Calculated properties

[GGA-PBE] InPb₃Al₈ intermetallic (P3̄m1, no. 164) (remark: doubtful: the cell and its end members may not have kept one structure): energy of mixing from InAl2 and PbAl2 in the P-3m1 structure = 6.875 meV/atom
[DFT-LDA] In3PbAl8 (P-3m1) (remark: doubtful: the cell and its end members may not have kept one structure): energy of mixing from InAl2 and PbAl2 in the P-3m1 structure = 8.007 meV/atom